DFT results

Compound & Space group & Case & expt. & Method & Remark & Result \\
\hline
ZrGeO4 & I4_1/a & -1.5% biaxial strain in the (001) plane & unstrained ZrGeO4 (scheelite type, I41/a): a = 4.87, c = 10.57 Å & r²SCAN & - & a 4.806 angstrom; cell parameter along the c axis 10.74 angstrom; crystallographic density Dx 6.104 g/cm3; average nearest-neighbor distance 1.823 angstrom; shortest center-to-vertex distance in the Zr coordination polyhedron 2.118 angstrom; longest Zr–X distance (X = first-shell neighbor) 2.284 angstrom \\
Na5HF4 & C2/m & +1% biaxial strain in the (010) plane & - & HSE06 & - & a 11.06 angstrom; lattice parameter b 3.284 angstrom; cell parameter along the c axis 8.169 angstrom; crystallographic density Dx 2.469 g/cm3; average nearest-neighbor distance 2.330 angstrom; shortest center-to-vertex distance in the Na coordination polyhedron 2.319 angstrom \\
Pd2Sn3 & P6_3/mmc & - & - & HSE06 & - & calculated Eg 0.00 eV \\
HfAl2F8 & C2/m & - & - & HSE06 & - & calculated smallest valence-to-conduction band gap at the same k-point 4.025 eV; hole effective mass (harmonic mean over directions) 2.015 m₀ \\
C6H2Br2N2O & P2_12_12_1 & - & - & r²SCAN+D3(BJ) & - & electron band mass 4.10 m₀ \\
ZnHfF6 & P-31c & - & - & LDA & - & average volume per atom 11.9 A^3/atom \\
PdAg2Cu3Sn6 & P3m1 & +2% uniaxial strain along [0001] & - & LDA & - & calculated Eg 0.00 eV \\
BaZrIrAl & F-43m & - & - & MACE-MPA-0 (machine-learned potential) & - & formation energy from the elements 0.13 eV atom⁻¹ \\
ordered Sr0.5Ca0.5AuPb & P-3m1 & - & - & HSE06 & doubtful: it includes the strain energy of another functional's geometry & formation energy from the elements -0.60 eV atom⁻¹ \\
CoNiCu3Al5 & P4mm & - & - & MACE-MPA-0 (machine-learned potential) & - & GH 53.78 GPa; modulus of elasticity (Hill average) 143.6 GPa; elastic modulus C11 188.4 GPa; elastic modulus C12 125.1 GPa; elastic modulus C13 130.7 GPa; elastic modulus C33 163.2 GPa \\
MgAgZn2Se4 & Ama2 & - & - & GGA-PBEsol & - & average volume per atom 24.0 A^3/atom \\
ordered InP0.5Sb0.5 & Pmc2_1 & - & - & r²SCAN & - & average volume per atom 30.1 A^3/atom \\
Pb3SeTe2 & Pmmn & - & - & CHGNet 0.3.0 (machine-learned potential) & - & average volume per atom 33.8 A^3/atom \\
FePdN2 & I-42d & - & - & PET-OMat-S (machine-learned potential) & - & average volume per atom 11.2 A^3/atom \\
ZnZrPd2 & P6_3/mmc & on the lattice of MgZrPd2 & - & GGA-PBEsol & - & N(E) within ~0.2 eV of EF 0.595 states/eV per atom; GH 39.45 GPa; modulus of elasticity (Hill average) 106.7 GPa; elastic modulus C11 177.2 GPa; elastic modulus C12 91.76 GPa; elastic modulus C13 82.11 GPa \\
Ag2Al2STe3 & Pc & P1 order with 42% unlike pairs & - & HSE06 & - & relative energy vs. C2 ordering 7.006 meV atom⁻¹ \\
WSi2 & Pnma & +0.8% biaxial strain in the (001) plane & - & LDA & - & N(E) within ~0.4 eV of EF 0.103 states/eV per atom; E_strained − E_unstrained 2.472 meV atom⁻¹; average in-plane normal stress (+ tensile, − compressive) 3.567 GPa \\
C6H15Cl3CuN2O & Pna2_1 & - & - & optB88-vdW+U & - & net spin moment 0.04 μ_B/atom \\
HgMnSeTe & P-4m2 & - & - & GGA-PBEsol & not the ground state & formation energy from the elements -0.11 eV atom⁻¹ \\
BaNiO2 & P3_121 & - & - & HSE06 & - & maximum local spin moment 1.685 μB \\
ZnInPTe & R3m & - & - & r²SCAN & - & crystallographic density Dx 5.195 g/cm3; average nearest-neighbor distance 2.471 angstrom; a 4.239 angstrom; cell parameter along the c axis 20.88 angstrom; average distance from the P site to its 4 nearest neighbors 2.507 angstrom \\
TaNb2Mn3 & I4/mmm & I4/mmm order with 67% unlike pairs & - & r²SCAN & - & formation energy from the elements -0.04 eV atom⁻¹ \\
Ag7Zr6F31 & R-3 & +1% uniaxial strain along [11-20] & - & DD-r²SCANH & - & calculated Eg 6.76 eV \\
GeSe & Pm-3m & - & GeSe (Pnma): formation enthalpy = -50.3 kJ/mol (298.15 K, fluorine combustion calorimetry) & PET-MAD-S 1.6 (machine-learned potential) & - & formation energy from the elements 0.30 eV atom⁻¹ \\
CaH2F4 & Fddd & - & - & LDA & - & calculated Eg 7.35 eV \\
ordered Hf0.2Ti0.8S2 & P-3m1 & - & - & PET-MAD-S 1.6 (machine-learned potential) & doubtful: it includes the strain energy of another functional's geometry & formation energy from the elements -1.58 eV atom⁻¹ \\
CdAg3 & P6_3/mmc & +0.75% biaxial strain in the (0001) plane & - & r²SCAN & - & a 5.905 angstrom; cell parameter along the c axis 4.793 angstrom; crystallographic density Dx 10.00 g/cm3; average nearest-neighbor distance 2.933 angstrom; shortest center-to-vertex distance in the Ag coordination polyhedron 2.928 angstrom; longest Ag–X distance (X = first-shell neighbor) 2.977 angstrom \\
Nb2Mo2AgCu3 & P4mm & - & - & GGA-PBEsol & - & calculated Eg 0.00 eV \\
BaBi2HfO6 & R3 & - & - & WC & doubtful: it includes the strain energy of another functional's geometry & formation energy from the elements -2.23 eV atom⁻¹ \\
Zr3Ru2Pt & P4/mmm & - & - & LAK & doubtful & N(E) within ~0.2 eV of EF 0.588 states/eV per atom \\
CrRu & Pm-3m & - & - & GGA-PBEsol & - & N(E) within ~0.2 eV of EF 1.435 states/eV per atom; mean magnitude of the group velocity on the Fermi surface 2.966 10⁵ m/s; spin polarization near the Fermi level 67.73 %; GH 56.36 GPa; modulus of elasticity (Hill average) 157.7 GPa; elastic modulus C11 272.3 GPa \\
Zr3TaSe8 & C2/m & - & - & r²SCAN & doubtful: it includes the strain energy of another functional's geometry & relative energy vs. R-3m ordering 0.042 meV atom⁻¹ \\